The band of the O-H stretch of hydrogen-bonded OH bonded to Hf and Si (one mode per cell) at the reacting site before the step O-HfCl3* + MeNH2 → O-HfCl2(NHMe)* + HCl (earlier: HfCl4 binds at O-H and loses Cl as HCl) on α-cristobalite SiO2(101) surface with 4.9 single silanol groups per nm² (1.6 nm² cell) was studied in rev-vdW-DF2, where its d_avg of the bonds involved in the stretching mode equals 0.990 Å.
The band of the antisymmetric N-C stretch of CH3 bonded to N (2 modes per cell) at the reacting site before the step N-Hf(NH2)(NMe2)2* + NH3 → N-Hf(NH2)2(NMe2)* + HNMe2 (earlier: Hf(NMe2)4 binds at N-H and loses NMe2 as HNMe2, then NH3 replaces the grafted group's NMe2 with NH2, releasing HNMe2) on β-Si3N4(0001) covered with NH2 (6.0 nm⁻²) and NH (6.0 nm⁻²) (1.5 nm² cell) was studied in DFT (PBEsol), where its d_avg of the bonds involved in the stretching mode equals 1.442 Å.